Simulation summary

RPBE on rescaled r²SCAN geometries gives S_i in tantalum disilicide (space group P6_222) (S_Si plus the kicked-out Si atom, p_H2S = p_H2 = 1 bar, competing compounds not considered) (remark: not checked against measurements) a log10 of the equilibrium concentration of dissolved S in atoms per host atom at 100 °C of -75.8, a log10 of the equilibrium concentration of dissolved S in atoms per host atom at 400 °C of -43.1 and a log10 of the equilibrium concentration of dissolved S in atoms per host atom at 800 °C of -27.7.

r2SCAN meta-GGA predicts that S_i in purple plague (space group Fm-3m) (S_Au plus the kicked-out Au atom, p_H2S = p_H2 = 1 bar, competing compounds not considered) (remark: not checked against measurements; the lowest interstitial has a host atom off its site, which may take a high barrier to reach; in the undisturbed crystal it would dissolve less, bind to vacancies more strongly and perhaps move faster) has a log10 of the equilibrium concentration of dissolved S in atoms per host atom at 100 °C of -26.8, a log10 of the equilibrium concentration of dissolved S in atoms per host atom at 400 °C of -15.7 and a log10 of the equilibrium concentration of dissolved S in atoms per host atom at 800 °C of -10.4.

r2SCAN meta-GGA predicts that S_i in ruthenium dioxide (space group P4_2/mnm) (1 bar S2 atmosphere, in the absence of compound formation) (remark: not checked against measurements; run without spin, though r2SCAN would give the crystal moments) has a log10 of the equilibrium concentration of dissolved S in atoms per host atom at 100 °C of -44.6, a log10 of the equilibrium concentration of dissolved S in atoms per host atom at 400 °C of -27.2 and a log10 of the equilibrium concentration of dissolved S in atoms per host atom at 800 °C of -19.1.

r2SCAN meta-GGA gives interstitial S in Mo2C (space group Pbcn) (S takes a site of C and pushes that atom out, under 1 bar of S2, if no compound forms) (remark: not checked against measurements; the lowest interstitial has a host atom off its site, which may take a high barrier to reach; in the undisturbed crystal it would dissolve less, bind to vacancies more strongly and perhaps move faster) a log10 of the equilibrium concentration of dissolved S in atoms per host atom at 100 °C of -37.6, a log10 of the equilibrium concentration of dissolved S in atoms per host atom at 400 °C of -23.1 and a log10 of the equilibrium concentration of dissolved S in atoms per host atom at 800 °C of -16.3.

r2SCAN meta-GGA gives S_i in molybdenum mononitride (space group Pnma) (S_N plus the kicked-out N atom, p_H2S = p_H2 = 1 bar, competing compounds not considered) (remark: not checked against measurements; the defect's cell may have distorted, which slightly raises its energy; the small cell strains the interstitial, raising its energy) a log10 of the equilibrium concentration of dissolved S in atoms per host atom at 100 °C of -60.1, a log10 of the equilibrium concentration of dissolved S in atoms per host atom at 400 °C of -34.5 and a log10 of the equilibrium concentration of dissolved S in atoms per host atom at 800 °C of -22.4.